DFT results

Formula, Space group, Case, Functional, Remark, Result
Bi2 Po2 Se1, R3̄m, -, HSE06+D3(BJ), -, calculated widest gap near the Fermi level 0.346 eV; calculated gap between filled and empty levels 0.346 eV
Al6 Ga1 N8 Y1, P4̄2m, "point defect Vac_Al⁰ (site 1 of 3), simulation box of 32 atoms", PBEsol+SOC, "doubtful: the cell, or its vacuum, may be too small for this result", net spin moment of the cell 0.999 μB; largest spin moment on one atom 0.311 μB